Computed values

Within HISS, a Si dangling bond (backed by one Ge, one O and one Si) near the interface of HfO2/SiO2 on Si0.5Ge0.5(001) strained to Si (0.4 Å into the Si0.5Ge0.5 from interface 4, the lower (001) face of Si0.5Ge0.5 against SiO2, total charge 0, reaction: Si-H + HF → Si-F + H2) (remark: one path at one site in one model; an end point may not be fully relaxed; not checked against measurements) is found to have an initial-state energy relative to the isolated neutral passivated site and gas-phase HF of -0.45 eV, a relative energy of the transition structure (zero: neutral passivated defect alone + gaseous HF) of 1.39 eV, a final-state energy relative to the isolated neutral passivated site and gas-phase HF of -1.39 eV and an energy of the separated products relative to the separated reactants of -1.23 eV.
Within HSE06, a near-interface Si dangling bond with three Si back-bonds at HfSiO4/Si(001) (0.5 Å into the Si from interface 2, the lower (001) face of Si against HfSiO4, total charge 0, reaction: Si-H + HF → Si-F + H2) (remark: one path at one site in one model; not checked against measurements) is found to have an initial-state energy relative to the isolated neutral passivated site and gas-phase HF of -0.15 eV, a relative energy of the transition structure (zero: neutral passivated defect alone + gaseous HF) of 1.37 eV, a final-state energy relative to the isolated neutral passivated site and gas-phase HF of -0.56 eV and an energy of the separated products relative to the separated reactants of -0.78 eV.
Within r2SCAN, a Ga dangling bond (backed by three N) near the interface of SiO2 on the polar faces of GaN (0.7 Å into the GaN from interface 1, the Ga face, (0001), of GaN against SiO2, total charge 0, reaction: among the atoms of Ga-H + HF, a step that breaks Ga-H and F-H and forms Ga-F, Ga-H and H-H) (remark: one path at one site in one model; an end point may not be fully relaxed; the path dips below its start; not checked against measurements) is found to have an initial-state energy relative to the isolated neutral passivated site and gas-phase HF of -0.77 eV.